Simulation summary

formula, space group, case, theory, atomic volume [A^3/atom]
GeSe2, I-42d, -3% biaxial strain in the (110) plane, PBEsol, 26.1